MoOF on Mo(321) by rev-vdW-DF2 (remark: this method missed its lab check on binding energies) => harmonic free energy of adsorption at 10 Pa (200 °C) -4.98 eV, harmonic free energy of adsorption at 10 Pa (300 °C) -4.68 eV, harmonic free energy of adsorption at 10 Pa (400 °C) -4.39 eV